MgO₂H₂(0001) [P3̄m1] deposited on zinc oxide (101̄0) [P6₃mc] by r2SCAN+rVV10 -> work of separation 0.969 J/m², shortest distance across 1.72 Å, interface dipole -3.42 eV
bismuth scandate/lead zirconate interface grown on LaInO₃(001) by a dielectric-dependent hybrid+SOC -> hole barrier from the first layer into the second -0.229 eV, computed first layer's gap 3.42 eV, computed second layer's gap 3.54 eV
In2Se3-oct/SnSb₂Te₄ heterobilayer by r2SCAN+rVV10 with HSE06 band edges (remark: unreliable, as it has next to no gap) -> electron barrier from the lower sheet into the upper -0.774 eV
P63/mmc WSe2(0001) on Fdd2 PtF4(110) by r2SCAN+rVV10 -> work of separation 0.396 J/m², shortest distance across 2.78 Å, interface dipole -3.59 eV
aluminum(100) [Fm3̄m]/neodymium aluminate (011̄2) [R3̄c] interface, fit 3 by r2SCAN+rVV10 with HSE06 band edges (remark: this method failed a lab check: a barrier's change between two metals on one substrate; 4f levels left out) -> electron barrier 2.21 eV, hole barrier 3.46 eV
SnLa₂Te (No. 15) by r2SCAN+rVV10 -> volume 34.9 Å³ per atom
titanium dioxide (100) [P4₂/mnm] on top of indium germanate (110) [C2/m] by r2SCAN+rVV10 with HSE06 band edges -> valence offset (film less substrate) 0.780 eV, conduction offset (film less substrate) 0.277 eV
PtSn₂(110) [Fm3̄m]/lanthanum scandate (100) [Pnma] interface by r2SCAN+rVV10 with HSE06 band edges (remark: this method failed a lab check: a barrier's change between two metals on one substrate) -> electron barrier 2.48 eV, hole barrier 3.36 eV
SrZn₂P₂(0001) [P3̄m1] deposited on barium aluminate (101̄0) [P6₃22], fit 2 by r2SCAN+rVV10 -> work of separation 1.22 J/m², shortest distance across 1.98 Å, interface dipole -0.327 eV
copper tantalum selenide (100) [P4̄3m] on top of silicon(110) [Fd3̄m], fit 4 by r2SCAN+rVV10 with HSE06 band edges -> valence offset (film less substrate) -0.915 eV, conduction offset (film less substrate) 0.364 eV
Rh2HfSi (Cmcm) by r²SCAN -> density 11.33 g/cm³, energy above competing phases 20 meV/atom, cohesive energy 6.51 eV/atom, states at Fermi level 0.53 per eV per atom
silver(110) [Fm3̄m] deposited on bismuth orthosilicate (110) [I4̄3d] by r2SCAN+rVV10 -> shortest distance across 2.23 Å, interface dipole -0.139 eV
R-3m Al4C3(0001) on R-3 MgPSe3(0001) by r2SCAN+rVV10 -> work of separation 0.371 J/m², shortest distance across 3.23 Å, interface dipole -0.440 eV
rhenium(101̄0) [P6₃/mmc]/barium germanate (001) [P2₁2₁2₁] interface, fit 2 by r2SCAN+rVV10 with HSE06 band edges (remark: this method failed a lab check: a barrier's change between two metals on one substrate) -> electron barrier 0.106 eV, hole barrier 5.40 eV
IrSi on amorphous Al2O3 by r2SCAN with HSE06 band edges (remark: a learned potential made the glass; doubtful) -> hole barrier 3.98 eV
Pa-3 PtAs2(110) on Fd-3m ZnFe2O4(110), fit 2 by r2SCAN+rVV10 -> work of separation 1.31 J/m², shortest distance across 2.06 Å, interface dipole -0.272 eV
BiLu₀.₅Al₀.₅O₃/KNb₀.₂₅Ta₀.₇₅O₃ interface grown on K₀.₅Na₀.₅SbO₃(001) by a dielectric-dependent hybrid+SOC -> hole barrier from the first layer into the second 0.615 eV, computed first layer's gap 3.41 eV, computed second layer's gap 3.56 eV
magnesium sulfide (100) [Fm3̄m] on top of Y₂MoO₆(010) [C2/c] by r2SCAN+rVV10 with HSE06 band edges -> valence offset (film less substrate) 1.72 eV, conduction offset (film less substrate) 2.23 eV
Fd-3m Lu2Sn2O7(110) on Pnma GeS(001) by r2SCAN+rVV10 -> work of separation 0.773 J/m², shortest distance across 1.88 Å, interface dipole -1.00 eV
RbTbSe₂(101̄1) [R3̄m] on top of copper aluminum diselenide (110) [I4̄2d] by r2SCAN+rVV10 with HSE06 band edges (remark: 4f levels left out) -> valence offset (film less substrate) 0.154 eV, conduction offset (film less substrate) 0.383 eV
Pm-3m HfIr3(110) on P213 RhSi(110) by r2SCAN+rVV10 -> work of separation 4.72 J/m², shortest distance across 2.36 Å, contact potential -0.353 eV
indium monoselenide (0001) [P6̄m2] deposited on ceria(111) [Fm3̄m] by r2SCAN+rVV10 -> work of separation 0.416 J/m², shortest distance across 3.39 Å, interface dipole -0.386 eV
Pa-3 PtAs2(100) on F-43m CdS(100) by r2SCAN+rVV10 with HSE06 band edges -> conduction offset (film less substrate) -0.683 eV
copper(111) coating on Ti-ended Ti₂SC(0001) by r2SCAN+rVV10 -> work of separation 4.07 J/m², work of adhesion (at most twice the metal's surface energy) 3.71 J/m², contact angle 0 degrees, spacing 2.28 Å
K(110) on Si-ended La2SiO5(010) (X1 oxyorthosilicate structure) by r2SCAN+rVV10 with HSE06 band edges -> electron barrier 0.888 eV
I4/mmm TiAl3(101) on Imm2 SrSi6N8(010) by r2SCAN+rVV10 (remark: this method failed a lab check: work of separation) -> work of separation 2.67 J/m²
PbTi0.5Sn0.5O3/potassium niobate interface grown on PbTi0.5Sn0.5O3(001) by a dielectric-dependent hybrid+SOC (remark: this method failed a lab check: barrier for electrons) -> electron barrier from the first layer into the second -1.06 eV
thallium fluoride (100) [Pbcm] deposited on titanium dioxide (100) [P4₂/mnm] by r2SCAN+rVV10 -> work of separation 0.220 J/m², shortest distance across 3.19 Å, interface dipole -0.0703 eV
rock salt tantalum monocarbide by r²SCAN -> magnetic moment 0.00 μB per atom
PbFI/gallium selenide heterobilayer by r2SCAN+rVV10 -> binding energy 10.6 meV/Å², spacing 3.70 Å, interface dipole -0.105 eV
Pnma La2TiO5(100) on I-42d CuInSe2(110) by r2SCAN+rVV10 with HSE06 band edges -> valence offset (film less substrate) -2.50 eV, conduction offset (film less substrate) 1.86 eV
Ima2 Sr2In2O5(100) on Fd-3m Si(100) by r2SCAN+rVV10 -> work of separation 2.71 J/m², shortest distance across 1.63 Å, interface dipole -1.14 eV